[DFT (PBEsol)] silicon (100)-(2×1) surface with one NH2 group and one hydrogen atom per dimer and the groups lined up on one side of the row, band of the C-H stretch of CH2 bonded to C and N (the lower in wavenumber of 2 such; 3 modes per cell) at the reacting site after the step N-H* + Hf(NEtMe)4 → N-Hf(NEtMe)3* + HNEtMe, 1.2 nm² cell (remark: not checked against measurements; the product may have lower forms): infrared intensity I_⊥ (per cell, field perpendicular to the surface plane) = 49 km/mol
[r2SCAN+rVV10] OH-terminated α-cristobalite SiO2(101) with 4.9 single Si-OH groups per nm², band of the bend of OH bonded to Si (mixed with the Si-O stretch of OH bonded to Si; 2 modes per cell) at the reacting site after the step O-H* + Si(nPr)Cl3 → O-SiCl3* + C3H8, 1.6 nm² cell (remark: not checked against measurements; the product may have lower forms): infrared intensity I_⊥ (per cell, field perpendicular to the surface plane) = 180 km/mol
[rev-vdW-DF2] OH-terminated amorphous InGaZnO4 (6.9 OH nm⁻²), band of the O-H stretch of hydrogen-bonded OH bonded to Ga and In (the lower in wavenumber of 2 such; one mode per cell) at the reacting site after the step O-H* + O-WF5* → (O)2WF4* + HF (earlier: WF6 binds at O-H and loses F as HF), 1.2 nm² cell (remark: not checked against measurements; one small patch, and a learned potential made the glass; the product may have lower forms): infrared intensity I_⊥ (per cell, field perpendicular to the surface plane) = 15 km/mol
[DFT (PBEsol)] hydroxylated alpha-Al2O3 (0001) carrying 15.3 × 10¹⁴ bridging OH/cm², band of the bend of OH bonded to two Al (mixed with the symmetric Mo-O stretch of O bonded to two Al and Mo; the 3rd highest in wavenumber of 3 such; 2 modes per cell) at the reacting site after the step O-H* + (O)2MoF4* → (O)3MoF3* + HF (earlier: MoF6 binds at O-H and loses F as HF, then the grafted group loses F as HF to another O-H), 1.4 nm² cell (remark: not checked against measurements; the product may have lower forms): infrared intensity I_⊥ (per cell, field perpendicular to the surface plane) = 72 km/mol
[rev-vdW-DF2] β-Si3N4(0001) with 6.0 NH2/nm² and 6.0 NH/nm², band of the antisymmetric Si-N stretch of NH bonded to two Si (one mode per cell) at the reacting site before the step Ru(dmbd)(CO)3 → Ru(dmbd)(CO)2* + CO (dmbd = 2,3-dimethylbutadiene), 1.5 nm² cell (remark: not checked against measurements; less sure, as it couples to atoms that were held): infrared intensity I_⊥ (per cell, field perpendicular to the surface plane) = 3.4 km/mol